Calculated properties

Formula & Space group & Method & Result \\
\hline
Zr$_7$Sc & Fm-3m, #225 & r2SCAN & mean atomic volume 23 Å³/atom \\
Ba$_4$AsPI$_2$ & P2/m, #10 & r2SCAN+rVV10 & average net Bader charge per Ba atom 1.36 e; average net Bader charge per As atom -1.87 e; average net Bader charge per P atom -1.91 e; average net Bader charge per I atom -0.82 e \\